DFT results

With DFT-PBE, we obtain for Fe4Co3Ni (I4/mmm) a polycrystalline shear wave velocity of 2.809 km/s and a Debye temperature from elastic constants of 415.8 K.
Calculations on the cadmium indium gallium telluride CdInGaTe4 (P222, no. 16) with MACE-MPA-0 (machine-learned potential) (remark: without LO-TO splitting) yield a highest optical phonon frequency at Γ of 182 cm^-1.
Calculations on NaTl-type LiGa (same cell size and shape as LiAl) with DFT-r2SCAN (remark: without LO-TO splitting) yield a highest optical phonon frequency at Γ of 333 cm^-1.
Calculations on chalcopyrite ZnSnP2 with DFT-PBEsol yield a mean atomic volume of 22.3 Å^3/atom.
Calculations on AuBiSe2 (P3m1) with PBE+D3(BJ) yield a density of states within about 0.2 eV of the Fermi energy of 0.255 states/eV per atom and an average band velocity magnitude at E_F of 4.114 10⁵ m/s.
Calculations on ScMg2Se3F (P-6m2) (+3% biaxial strain in the (0001) plane, other dimensions held) with DFT-PBEsol yield an E_strain of 19.04 meV atom⁻¹ and a mean in-plane stress σ_∥ (positive = tensile) of 5.386 GPa.
With PET-OMat-S (machine-learned potential), we obtain for the lead titanium hafnium oxide Pb2TiHfO6 (Pmm2, no. 25) (-2% equibiaxial strain in (001)) an E_strain of 4.768 meV atom⁻¹ and a mean in-plane stress σ_∥ (positive = tensile) of -2.214 GPa.
Calculations on Hf4CN3 (C2/m, no. 12) (ordered, space group C2/m, 42% unlike pairs) with SCAN yield a computed electronic band gap of 0.00 eV.
With PET-OMat-S (machine-learned potential), we obtain for the cobalt palladium silicide CoPdSi2 (P21, no. 4) a formation enthalpy of -0.41 eV/atom.
Calculations on the indium nickel zirconium fluoride InNiZrF7 (Cmcm, no. 63) with DFT-r2SCAN yield a largest local magnetic moment (spin contribution) of 1.790 μB.
Calculations on MgAl intermetallic (Fd-3m, no. 227) with WC yield a mean atomic volume of 19.1 Å^3/atom.
With DFT-PBE, we obtain for the titanium niobium carbide TiNbC2 (R-3m, no. 166) (sheared by +5.4% between the [1-100] and [11-20] axes) a density of states within about 0.2 eV of the Fermi energy of 0.325 states/eV per atom, an average band velocity magnitude at E_F of 5.959 10⁵ m/s, an E_strain of 19.98 meV atom⁻¹ and a shear stress of 10.96 GPa.
With r²SCAN+rVV10, we obtain for TiTaMo intermetallic (Imma, no. 74) a density of states within about 0.2 eV of the Fermi energy of 0.833 states/eV per atom.
Calculations on Sb2Se3 (Pnma, no. 62) with GLLB-SC yield a reciprocal of the direction-averaged inverse hole effective mass of 0.482 m_e.
Calculations on Cs2Se (P63/mmc) (at 2 GPa) with DFT-PBE yield a reciprocal of the direction-averaged inverse hole effective mass of 0.810 m_e.
With DFT-r2SCAN, we obtain for Cd2SeTe (P3m1, no. 156) (remark: doubtful: it includes the strain energy of another functional's geometry) a formation enthalpy of -0.63 eV/atom.
With HSE06@PBE, we obtain for Mg4SnSiO8 (C2/m, no. 12) a computed E_g^dir of 4.673 eV.
With DFT-PBEsol, we obtain for Y2ZrO5 (Pnma) (+3% uniaxial strain along [001]) a computed electronic band gap of 3.87 eV.
With PBE+rVV10L, we obtain for the yttrium oxide Y2O3 (R-3m, no. 166) a computed E_g^dir of 1.769 eV. When Y2O3 (Ia-3) is measured, the band gap is 5.6 eV (approximate).
Calculations on Ge2SiN4 (Pm, no. 6) with DFT-PBEsol yield a mean atomic volume of 11.7 Å^3/atom.
With DFT-PBE, we obtain for Fe2CoNi intermetallic (P4/mmm, no. 123) (uniaxial [100] strain of -2.25%, laterally clamped) (remark: doubtful: it includes the strain energy of another functional's geometry) an E_strain of 20.25 meV atom⁻¹.
With MACE-MPA-0 (machine-learned potential), we obtain for LiNbO3 (Amm2) a formation enthalpy of -2.55 eV/atom. Measurements on LiNbO3 (R3c) find a formation enthalpy of -1338 kJ/mol.
With DFT-PBE, we obtain for PrOI (P4/nmm, no. 129) a computed electronic band gap of 0.00 eV.
Calculations on Sn3SiO8 (Immm, no. 71) with MACE-MPA-0 (machine-learned potential) yield a VRH shear modulus G of 90.55 GPa, a Hill-averaged Young's modulus of 234.1 GPa, a VRH Poisson's ratio of 0.293, a polycrystalline longitudinal sound velocity of 7.045 km/s, a polycrystalline shear wave velocity of 3.813 km/s and a Debye temperature from elastic constants of 563.2 K.